## V (Im-3m)
r2SCAN results
electron occupation of the 3d subshell per vanadium atom: 4.0
occupied V 3d band center relative to the Fermi level: -1.33 eV

## Si<sub>2</sub>O<sub>3</sub>Cl<sub>2</sub> (R-3)
HSE06 results
calculated minimum direct band gap: 7.32 eV
calculated energy gap including spin-orbit interaction: 7.31 eV